DFT results

When In3Si23 in Pm-3n (at 300 K) is calculated with r2SCAN meta-GGA, the median free path (heat carriers) is 18 nm, the median speed (heat carriers) is 3.3 km/s and the median lifetime (heat carriers) is 4.6 ps.